Calculated properties

DFT-HSE06 predicts that C on Al's site in wurtzite AlN (P63mc) (charge +2, spin 1/2, about Cs symmetry) has a total spin-up minus spin-down population of the Al atoms of 0.01 electrons, a total spin-up minus spin-down population of the C atoms of 0.00 electrons and a total spin-up minus spin-down population of the N atoms of 0.99 electrons.
DD-PBE0 on HSE06 geometries gives a vacancy of Al in theta-Al2O3 (C2/m) (charge +1, spin 1, on the Al site with 4 O at a mean 1.77 Å, about C1 symmetry) (remark: the state is in doubt) a total spin-up minus spin-down population of the Al atoms of -0.01 electrons and a total spin-up minus spin-down population of the O atoms of 2.01 electrons.